Simulation summary

Formula, Space group, Method, Remark, Net magnetic moment [μB/atom]
monoclinic Cu2InAlO4, "C2/c, No. 15", r²SCAN, -, 0.00
tetragonal YTaC2, "P4/nmm, No. 129", r²SCAN, -, 0.00
trigonal In2Hf4N3, "P-3m1, No. 164", r²SCAN, -, 0.00
orthorhombic Pr3Cu4Ge4, "Immm, No. 71", r²SCAN, 4f moments left out, 0.00
monoclinic CaGa2O4, "P21/m, No. 11", r²SCAN, -, 0.00
monoclinic CoIrCl6, "C2/c, No. 15", r2SCAN+rVV10, -, 0.00
rhombohedral PbGe(BO3)2, "R-3, No. 148", r²SCAN, -, 0.00
trigonal Ba2CaH6, "P-3, No. 147", r²SCAN, -, 0.00
orthorhombic CsAgBeS2, "Cmme, No. 67", r²SCAN, -, 0.00
trigonal SrGaGeH, "P3m1, No. 156", r²SCAN, -, 0.00
alpha-Ga2O3, "R-3c, No. 167", r²SCAN, -, 0.00
tetragonal HfCoGa5, "P4/mmm, No. 123", BEEF-vdW, -, 0.00
beta-MoB2, R-3m, r²SCAN, -, 0.00
rhombohedral CsScS2, "R-3m, No. 166", r2SCAN+rVV10, -, 0.00
rhombohedral PbTiO3, "R-3, No. 148", r²SCAN, -, 0.00
orthorhombic KNa2AuO2, "Pnnm, No. 58", r²SCAN, -, 0.00